DFT-r2SCAN gives Al1 W3 (Fm-3m) a bulk modulus of 260 GPa.

Boltzmann equation in the hybrid HSE06 predicts that Ba6Gd2W3O18 (R-3) (temperature: 300) (remark: without scattering by spins) has a κl,avg (HSE06, T = 300 K) of 1.1 W/(m K), a lowest principal lattice thermal conductivity (LTC) at 300 K from an HSE06 phonon BTE calculation of 0.83 W/(m K) and a ratio of largest to smallest principal lattice thermal conductivity at 300 K from the phonon Boltzmann equation at the HSE06 level of 1.48.